{"formula": "S substituting for Ru at the Σ9 (221)[1-10] symmetric tilt grain boundary in CsCl-type RuAl", "case": "one solute atom per 0.80 nm²", "xc": "PBEsol", "remark": "not checked against measurements; the solute relaxes over 1 Å off that site", "segregation energy from a substitutional site in bulk RuAl (negative if bound) (most stable site) [eV]": -1.75}